We ran r²SCAN on trigonal Al3O3(PO4) in P31m, #157 and found that its shear modulus is 61 GPa and its modulus of elasticity in tension is 163 GPa. When triclinic Ga2Al3BiSb3As in P1, #1 is calculated with r²SCAN, the shear modulus is 34 GPa and the modulus of elasticity in tension is 85 GPa. We ran r2SCAN+U on rhombohedral nickel metasilicate in R-3, #148 and found that its shear modulus is 132 GPa and its modulus of elasticity in tension is 334 GPa. When C14 Laves phase ScTc2 is calculated with r²SCAN, the shear modulus is 34 GPa and the modulus of elasticity in tension is 95 GPa. We ran r²SCAN on hexagonal ScB3C3 in P-62m, #189 and found that its shear modulus is 106 GPa and its modulus of elasticity in tension is 263 GPa. We ran r²SCAN on Pr3Os in Pnma and found that its shear modulus is 18 GPa and its modulus of elasticity in tension is 48 GPa. We ran r2SCAN+rVV10 on orthorhombic niobium dioxide bromide in Pnma, #62 and found that its shear modulus is 31 GPa and its modulus of elasticity in tension is 76 GPa. We ran r2SCAN+U on monoclinic Cu2MgTiO4 in P2/m, #10 and found that its shear modulus is 55 GPa and its modulus of elasticity in tension is 146 GPa. When cubic NaBiTe2 in Fd-3m, #227 is calculated with r²SCAN, the shear modulus is 19 GPa and the modulus of elasticity in tension is 47 GPa. When trigonal CaY2S3 in P-3m1, #164 is calculated with r²SCAN, the shear modulus is 49 GPa and the modulus of elasticity in tension is 122 GPa. When orthorhombic GdYAl2O6 in Pmn21, #31 is calculated with r²SCAN, the shear modulus is 124 GPa and the modulus of elasticity in tension is 309 GPa. When trigonal ScAlTeO6 in P312, #149 is calculated with r²SCAN, the shear modulus is 103 GPa and the modulus of elasticity in tension is 260 GPa. When MgZr2 in R-3m is calculated with r²SCAN, the shear modulus is 45 GPa and the modulus of elasticity in tension is 112 GPa. When rhombohedral molybdenum dichloride dioxide in R32, #155 is calculated with r²SCAN, the shear modulus is 6 GPa and the modulus of elasticity in tension is 15 GPa. We ran r²SCAN on orthorhombic Fe13Ga3 in Amm2, #38 and found that its shear modulus is 64 GPa and its modulus of elasticity in tension is 168 GPa. We ran r²SCAN on rhombohedral NiPtO2 in R-3m, #166 and found that its shear modulus is 84 GPa and its modulus of elasticity in tension is 223 GPa. When monoclinic NaGeNbO5 in Cc, #9 is calculated with r2SCAN+rVV10, the shear modulus is 45 GPa and the modulus of elasticity in tension is 115 GPa. We ran r²SCAN on ScSbTe3 in R3m and found that its shear modulus is 17 GPa and its modulus of elasticity in tension is 41 GPa. We ran r²SCAN on W3N2 in R-3m and found that its shear modulus is 179 GPa and its modulus of elasticity in tension is 465 GPa. We ran r²SCAN on MoReOsB6 in Ama2 and found that its shear modulus is 273 GPa and its modulus of elasticity in tension is 644 GPa. When cubic ordered Hg0.5Cd0.5Te in F-43m, #216 is calculated with r2SCAN+rVV10, the shear modulus is 13 GPa and the modulus of elasticity in tension is 36 GPa. We ran r²SCAN on tetragonal Mn4Co8ZnGaSn2 in P4/mmm, #123 and found that its shear modulus is 90 GPa and its modulus of elasticity in tension is 228 GPa. When orthorhombic Ga3AsS3 in Pmm2, #25 is calculated with r²SCAN, the shear modulus is 27 GPa and the modulus of elasticity in tension is 68 GPa. When hexagonal In3VO4 in P63, #173 is calculated with r2SCAN+U, the shear modulus is 11 GPa and the modulus of elasticity in tension is 25 GPa.